formula & symmetry & system & functional & remark & DOS within ~0.2 eV of EF [states/eV per atom] \\
\hline
CaY₂Au₃ & P4/mmm, No. 123 & - & r²SCAN & - & 0.640 \\
(10-10) Ag₅Al surface & P-62m, No. 189 & 12.8 Å film & HSEsol & doubtful & 0.236 \\